- non-crystalline Ga-Zn oxide of metal composition Ga:Zn = 2:1, O atom (neighbours Ga at 1.83 Å (which has 4 O), Ga at 1.94 Å (5 O), Ga at 1.95 Å (4 O); 2.88 Å from the defect) at interstitial H (charge -1; as H on metal; nearest metals Ga at 1.6 Å, Zn at 2.5 Å, Zn at 3.0 Å, Zn at 3.1 Å and Zn at 3.2 Å): LAK on r2SCAN geometries (remark: such values missed their lab check; a learned potential made the glass; usually not the lowest form at this charge) quadrupole coupling C_Q of ¹⁷O 3.45 MHz, field-gradient asymmetry η 0.83
- amorphous mixed oxide of indium, gallium and zinc in the atomic proportions 1:4:1, O atom (bonded to 3 Ga and 1 Zn; 3.77 Å from the defect) at an O vacancy holding two H (charge +2; as one H on metal and a hydroxyl; the missing O was bonded to 2 Ga and 1 Zn; nearest metals Ga at 1.8 Å, Ga at 1.9 Å, Zn at 2.6 Å, Ga at 2.9 Å and Ga at 3.7 Å): LAK on r2SCAN geometries (remark: such values missed their lab check; a learned potential made the glass) quadrupole coupling C_Q of ¹⁷O -3.53 MHz
- non-crystalline Ga-Zn oxide of metal composition Ga:Zn = 1:1, O atom (bonded to 1 Ga and 2 Zn at 1.79 to 1.99 Å), pristine structure from quench run 3: r2SCAN (remark: such values missed their lab check; a learned potential made the glass) quadrupole coupling C_Q of ¹⁷O 3.64 MHz, field-gradient asymmetry η 0.37
- non-crystalline In-Ga oxide of metal composition In:Ga = 1:2, O atom (bonded to 1 In and 2 Ga; 3.57 Å from the defect) at interstitial H (charge -1; as H on metal; nearest metals Ga at 1.7 Å, In at 1.9 Å, Ga at 3.0 Å, Ga at 3.3 Å and In at 3.3 Å): r2SCAN (remark: such values missed their lab check; a learned potential made the glass; usually not the lowest form at this charge) quadrupole coupling C_Q of ¹⁷O 4.99 MHz, field-gradient asymmetry η 0.40